formula; case; theory; remark; initial-state ΔBE(O 1s) vs. the O mean in the defect-free film [eV]; initial-state contribution to the O 1s binding energy shift, referenced to the same atom with no defect present [eV]
amorphous InGaZnO4; "O atom (bonded to 1 In and 3 Zn; 2.68 Å from the defect) at an O vacancy (charge 0; the missing O was bonded to 1 In and 3 Zn; nearest metals Zn at 1.6 Å, In at 1.7 Å, Zn at 1.8 Å, Zn at 2.8 Å and Zn at 3.3 Å)"; r²SCAN; "not checked against measurements; a learned potential made the glass; includes a lasting rearrangement of the glass; with the core hole its sign may differ"; -0.04; 0.21